Simulation summary

At the HISS level, CaSnS₃ in Pnma shows a calculated minimum direct band gap of 1.799 eV. As measured, CaSnS3 (orthorhombic, Pnma) has a band gap of 1.72 eV (film).

At the r²SCAN level, Rb2NaAuO in P4/mmm (remark: doubtful) shows a hole effective mass (harmonic mean over directions) of 1.533 m₀.